crystal  symmetry  system  theory  remark  result
amorphous InGaZnO4 (cooled at 270 K/ps)  -  O atom (bonded to 2 Ga and 1 Zn; 3.58 Å from the defect) at interstitial H (charge +1; as a hydroxyl; nearest metals Ga at 2.4 Å, Zn at 2.6 Å, Ga at 2.6 Å, In at 2.7 Å and In at 2.7 Å)  r²SCAN  not checked against measurements; a learned potential made the glass; without the cell's charged background, about 0.2 eV higher per unit of positive charge; with the core hole its sign may differ  initial-state ΔBE(O 1s) vs. the O mean in the defect-free film -0.06 eV; initial-state O 1s core-level shift (CLS) from the same atom's binding energy in the pristine structure 0.17 eV
Rh  Fm-3m  free-standing 0.76 nm thick (100) film, 4 atomic layers, with 6.9 H atoms/nm² adsorbed in an ordered layer on the top face  PBEsol on rescaled r2SCAN geometries  functionals differ widely on its moments  largest local magnetic moment on any atom 0.00 μB
elementary step CCCH(O)O* + * → CCCHO* + O* on Mo(321)  -  -  rev-vdW-DF2  this method missed its lab check  forward barrier Ea,fwd, referenced to the adsorbed reactant 0.08 eV
α-cristobalite SiO2(101) with 4.9 single silanols per nm²  -  band of the skeletal bend at CH bonded to two C and Hf (mixed with the bend of CH bonded to two C and Hf; skeletal bend at HfH bonded to five C, N and O; the higher in wavenumber of 2 such; 2 modes per cell) at the reacting site after the step O-Hf(C5H5)(NMe2)2* → O-HfH(C5H5)(NMe2)* + MeN=CH2 (earlier: HfCp(NMe2)3 binds at O-H and loses NMe2 as HNMe2), 1.6 nm² cell  r2SCAN+rVV10  such values missed their lab check in r2SCAN+rVV10; the product may have lower forms  intensity-weighted band centre (harmonic) 861 cm^-1
adsorbed HI + adsorbed O → adsorbed OH + adsorbed I over W(110)  -  -  rev-vdW-DF2  -  stretched I-H bond length in the TS geometry (bond breaking) 1.77 angstrom; H···O distance in the TS geometry (bond making) 1.65 angstrom; magnitude of the TS imaginary frequency with the slab atoms held fixed 511 cm^-1; net atomic Bader charges summed over the adsorbate in the transition state -1.07 e; zero-point energy contribution to the forward activation barrier -0.03 eV
Ga₂O₃ in the amorphous state  -  O atom (bonded to 3 Ga; 2.67 Å from the defect) at an O vacancy holding two H (charge +2; as one H on metal and a hydroxyl; the missing O was bonded to 3 Ga; nearest metals Ga at 1.8 Å, Ga at 1.9 Å, Ga at 2.2 Å, Ga at 2.8 Å and Ga at 2.9 Å)  r²SCAN  such values missed their lab check; a learned potential made the glass  C_Q(¹⁷O) 5.08 MHz; asymmetry parameter η of the electric field gradient tensor 0.66
slab of Si(111) whose top-layer atoms are each capped with one H  -  etch step (*Si)SiH2(OH) + H(g) → *Si• + SiH3(OH)(g) (H• breaking the last Si-Si back bond), 1.15 nm² cell  r2SCAN+rVV10  its k-points omit Γ, so the gap may be too wide  vacuum-aligned HOMO level of the starting slab -5.25 eV; position of the slab's lowest empty level prior to reaction, with the vacuum level set to zero -3.82 eV; E_HOMO of the reacted slab (E_vac = 0, any gas product removed) -5.06 eV; lowest unoccupied energy level of the slab relative to vacuum after the reaction step and removal of any gaseous product -3.95 eV
NiSi (nickel monosilicide)  #62  MnP-type structure, axes b < a < c, in biaxial tension in (001), equal strains in the plane, free along its normal  r²SCAN  -  initial biaxial modulus 335 GPa